DFT results

Pa₂Ba₂O₇ [Imma]
functional: DFT (r2SCAN)
electron effective mass m*: 7.40 m_e

C12H22O4Pb [P-1]
functional: r²SCAN+rVV10
elastic tensor component C24: 0.1 GPa
elastic tensor component C25: -0.4 GPa
elastic tensor component C26: -0.6 GPa
elastic tensor component C34: 2.6 GPa
elastic tensor component C35: -0.9 GPa
elastic tensor component C36: 0.6 GPa

InZn₈Ag₄ [Pmm2]
functional: DFT (r2SCAN)
Ag 4d projected DOS at the Fermi level (states/eV per Ag atom): 0.038
Zn 3d projected DOS at the Fermi level (states/eV per Zn atom): 0.005
In 5s projected DOS at the Fermi level (states/eV per In atom): 0.11
In 5p projected DOS at the Fermi level (states/eV per In atom): 0.34

CoErSi₂ [Cmcm]
functional: DFT (r2SCAN)
CIE 1976 lightness: 69
colour parameter a*: 3
colour coordinate b*: 0.00
metric chroma C*_ab: 3

PdRb₃F₆ [P2₁/c]
functional: hybrid DFT (HSE06)
maximum absolute local magnetic moment on Pd (atomic-sphere integration): 0.62 μ_B
maximum absolute local magnetic moment on F (atomic-sphere integration): 0.12 μ_B

AlZn₂Ir [I4/mmm]
functional: DFT (r2SCAN)
CIE 1976 lightness: 71
colour parameter a*: 1
colour coordinate b*: -4
metric chroma C*_ab: 4

RhZr₈ [I4/mmm]
functional: DFT (r2SCAN)
N(E_F): 1.37 per eV per atom

Ga₃AgPd₄Ca₂ [P-4m2]
functional: DFT (r2SCAN)
Bader volume averaged over Ca sites: 13.9 Å³
Bader volume averaged over Pd sites: 22.6 Å³
Bader volume averaged over Ag sites: 19.9 Å³
Bader volume averaged over Ga sites: 17.1 Å³